Simulation summary

## C6H22Br4N2Sn in P-1, No. 2
r2SCAN meta-GGA results
mean electronic relative permittivity: 2.809
long-wavelength refractive index (mean over directions): 1.676

## CuBSSe in Cc, No. 9
DFT (PBEsol) results
remark: doubtful
mean electronic relative permittivity: 9.293
long-wavelength refractive index (mean over directions): 3.048

## K2SnAs2 in Ibam
DFT (PBEsol) results
remark: doubtful
mean electronic relative permittivity: 7.129
long-wavelength refractive index (mean over directions): 2.670

## RbKTe5 in Cm
r2SCAN meta-GGA results
remark: doubtful
mean electronic relative permittivity: 11.66
long-wavelength refractive index (mean over directions): 3.415